{"formula": "KYIn2Cl6", "sg": "R3, #146", "case": "ordered R3 structure with 70% unlike-atom pairs", "xc": "DFT (PBEsol)", "remark": "doubtful: it relaxed to a cell whose proportions differ from the given one's by over 8%", "E_f [eV per atom]": -1.67}
{"formula": "Sn2Si5C", "sg": "I-4, #82", "case": "+1.2% (001) biaxial strain", "xc": "DFT (PBEsol)", "V/N [A^3/atom]": 19.9}